TlAl3B4O12 [R32, #155]
functional: r2SCAN shifted to the HSE06 gap
E_onset (direct absorption, α = 1/μm): 3.78 eV
calculated absorption onset relative to the band gap: 0.55 eV
E_onset (direct absorption, α = 10/μm): 4.13 eV
direct optical absorption coefficient α at λ = 589 nm: 0.00 per μm
ideal solar conversion efficiency of a 0.5 micron thick PV cell without phonon-assisted absorption: 0.5 %

RbBO2 (rubidium metaborate) [R-3c, #167]
functional: r2SCAN shifted to the HSE06 gap
E_onset (direct absorption, α = 1/μm): 6.44 eV
calculated absorption onset relative to the band gap: 0.71 eV
E_onset (direct absorption, α = 10/μm): 8.36 eV
direct optical absorption coefficient α at λ = 589 nm: 0.00 per μm
ideal solar conversion efficiency of a 0.5 micron thick PV cell without phonon-assisted absorption: 0.0 %

InMgYCl6 [P-31c, #163]
functional: r2SCAN+rVV10 shifted to the HSE06 gap
E_onset (direct absorption, α = 1/μm): 4.62 eV
calculated absorption onset relative to the band gap: 0.14 eV
E_onset (direct absorption, α = 10/μm): 4.75 eV
direct optical absorption coefficient α at λ = 589 nm: 0.00 per μm
ideal solar conversion efficiency of a 0.5 micron thick PV cell without phonon-assisted absorption: 0.0 %

NaTm(CO3)2 [C2/c]
functional: r2SCAN shifted to the HSE06 gap
remark: 4f levels left out
E_onset (direct absorption, α = 1/μm): 7.18 eV
calculated absorption onset relative to the band gap: 0.99 eV
E_onset (direct absorption, α = 10/μm): 7.88 eV
direct optical absorption coefficient α at λ = 589 nm: 0.00 per μm
ideal solar conversion efficiency of a 0.5 micron thick PV cell without phonon-assisted absorption: 0.0 %

K2BaPuO4 [P2/m]
functional: r2SCAN shifted to the HSE06 gap
E_onset (direct absorption, α = 1/μm): 3.38 eV
calculated absorption onset relative to the band gap: 0.28 eV
E_onset (direct absorption, α = 10/μm): 5.00 eV
direct optical absorption coefficient α at λ = 589 nm: 0.00 per μm
ideal solar conversion efficiency of a 0.5 micron thick PV cell without phonon-assisted absorption: 1.5 %

Al2Bi2Ag2S3Cl8 [P-62c, #190]
functional: r2SCAN+rVV10 shifted to the HSE06 gap
E_onset (direct absorption, α = 1/μm): 3.14 eV
calculated absorption onset relative to the band gap: 0.32 eV
E_onset (direct absorption, α = 10/μm): 3.38 eV
direct optical absorption coefficient α at λ = 589 nm: 0.00 per μm
ideal solar conversion efficiency of a 0.5 micron thick PV cell without phonon-assisted absorption: 3.0 %

KCuPO4 [Cmce]
functional: r2SCAN shifted to the HSE06 gap
E_onset (direct absorption, α = 1/μm): 4.05 eV
calculated absorption onset relative to the band gap: 0.07 eV
E_onset (direct absorption, α = 10/μm): 4.05 eV
direct optical absorption coefficient α at λ = 589 nm: 0.00 per μm
ideal solar conversion efficiency of a 0.5 micron thick PV cell without phonon-assisted absorption: 0.0 %

Re2PCl13 [P21/m, #11]
functional: r2SCAN+rVV10 shifted to the HSE06 gap
E_onset (direct absorption, α = 1/μm): 2.85 eV
calculated absorption onset relative to the band gap: 0.08 eV
E_onset (direct absorption, α = 10/μm): 3.64 eV
direct optical absorption coefficient α at λ = 589 nm: 0.00 per μm
ideal solar conversion efficiency of a 0.5 micron thick PV cell without phonon-assisted absorption: 6.1 %